Computed values

We ran MACE-MPA-0 (machine-learned potential) on a phosphorus-on-selenium substitution in tetragonal Ti$_5$Se$_4$ in I4/m (site fraction 1/12) and found that its substitution energy is 0.2 eV.
When tetragonal Zr$_4$CoGa(101) in P4/mcc (film thickness 8.3 Å) is calculated with GGA-PBEsol, the work function is 3.7 eV.
We ran GGA-PBEsol on the (110) surface of HfRhNiSn in F-43m (4.5 Å film) and found that its calculated band gap is 0.0 eV.
When hexagonal CaNi$_2$Zn$_3$ in P6/mmm is calculated with HSE, the density of states within about 0.4 eV of the Fermi level is 0.393 states/eV per atom.